BaHfFe2Si2 [P4mm] (-0.8% biaxial strain in the (100) plane) was studied in DFT (LDA), where its DOS within ~0.2 eV of E_F equals 0.699 states/eV per atom, its E(ε) − E(0) equals 1.202 meV atom⁻¹ and its average of the two in-plane principal stresses (tension taken as positive) equals -1.176 GPa.